Computed values

HgZnTe2 (R3m) by Stillinger-Weber (force field) => volume 30.9 Å³/atom
AuAg₂In (#187) by PBEsol+D3(BJ) => volume 17.4 Å³/atom
In₃AlP₂As₂ (#8), biaxial ε_∥ = +1%, (001) plane by GGA-PBEsol => volume 25.6 Å³/atom
Th₂N₂Se (#139) by LDA => volume 19.5 Å³/atom